DFT results

At the r2SCAN meta-GGA level, Au2HfO5 (No. 1) shows a formation energy per atom of -1.37 eV atom⁻¹. At the r2SCAN+U level, BaMnFe4O8 (P31c) shows a formation energy per atom of -1.95 eV atom⁻¹. At the r2SCAN meta-GGA level, Cu2SiO4 (I-42m) shows a formation energy per atom of -1.62 eV atom⁻¹. At the r2SCAN+rVV10 level, CuP3 (R3m) (no spin) shows a formation energy per atom of 0.10 eV atom⁻¹. At the r2SCAN meta-GGA level, FeAs (P63/mmc) shows a formation energy per atom of -0.06 eV atom⁻¹. In the lab, FeAs (westerveldite, Pnma) shows a formation enthalpy of -43.51 kJ/mol (298.15 K). According to r2SCAN+rVV10, Te2Se4 (No. 12) has a formation energy per atom of 0.03 eV atom⁻¹. At the r2SCAN meta-GGA level, Mn3FeAl11 (No. 1) shows a formation energy per atom of -0.22 eV atom⁻¹. At the r2SCAN+rVV10 level, bismuth (Bi) (No. 167) (NSP calculation) shows a formation energy per atom of 0.13 eV atom⁻¹. At the DFT (PBEsol) level, YFeC (P42/mmc) shows a formation energy per atom of -0.24 eV atom⁻¹. At the r2SCAN+U level, NiSiO4 (No. 2) shows a formation energy per atom of -1.95 eV atom⁻¹. At the r2SCAN+rVV10 level, MoGe (No. 123) (NSP calculation) shows a formation energy per atom of -0.09 eV atom⁻¹. At the r2SCAN meta-GGA level, Sr3PtN2S2 (P-1) shows a formation energy per atom of -1.43 eV atom⁻¹. At the r2SCAN meta-GGA level, LaHf4Mo2 (No. 65) shows a formation energy per atom of 0.01 eV atom⁻¹. According to r2SCAN+rVV10, NaCdInBi2 (P2/m) has a formation energy per atom of -0.17 eV atom⁻¹. At the r2SCAN meta-GGA level, InMo3N5 (No. 12) shows a formation energy per atom of -0.36 eV atom⁻¹. At the r2SCAN meta-GGA level, PtTi2O6 (No. 14) shows a formation energy per atom of -2.41 eV atom⁻¹.